First-principles data

the cubic titanium disulfide(001) surface in Fd-3m, no. 227 (thickness t = 9.8 Å) was studied in PBEsol (remark: doubtful: it includes the strain energy of another functional's geometry), where its surface energy per unit area equals 0.5 J m⁻². the Cd2Hg2SeTe3(11-20) surface in R3m, no. 160 (thickness t = 4.6 Å) was studied in r²SCAN, where its average nearest-neighbor distance ⟨d_NN⟩ equals 2.700 Å, its film thickness t from the outermost nuclear positions equals 2.901 Å and its minimum atomic pair distance r_min equals 2.589 Å. A neutral Cl vacancy in NbS2Cl2 in C2/m (30-atom cell, from the pure elements) was studied in PBE+D3(BJ), where its defect formation enthalpy ΔH_f equals 3.1 eV. Within r²SCAN, TaCo2Ni in R-3m, no. 166 is found to have a D_calc of 12.51 g/cm^3, an average nearest-neighbor distance ⟨d_NN⟩ of 2.475 Å, a length of lattice vector a of 5.139 Å, a c of 18.68 Å and a mean Ta–neighbor distance (12 nearest neighbors) of 2.579 Å. Within HSE06@PBE, a film with its surfaces parallel to the (110) planes of boron phosphide (BP) (film thickness ~10 Å) is found to have a computed energy band gap of 1.3 eV. Within PBE, CuBi2 in I4/mcm, no. 140 is found to have a near-Fermi-level density of states (DOS, window half-width ≈ 0.4 eV) of 0.512 states/eV per atom. The (111) surface of Fe in Fm-3m (13.8 Å film) was studied in MACE-MPA-0 (machine-learned potential), where its surface energy per unit area equals 2.4 J m⁻². When Fe (phase not stated) is measured, the mean surface energy is 1.95 J/m² (crystal-vapour). Within PBEsol, the KTiS2(11-20) surface in R-3m, no. 166 (thickness t = 3.7 Å) is found to have an E_vac − E_CBM of 3.1 eV.